Calculated properties

compound  space group  system  theory  remark  defect formation energy [eV]
NbMoO4  I-4m2  neutral Nb vacancy, 30-atom cell, from the pure elements  DFT-PBEsol  -  4.35
Y4S3O4  Amm2  neutral Y vacancy (site 3 of 3), 33-atom cell, from the pure elements  BEEF-vdW  doubtful: it includes the strain energy of another functional's geometry  10.84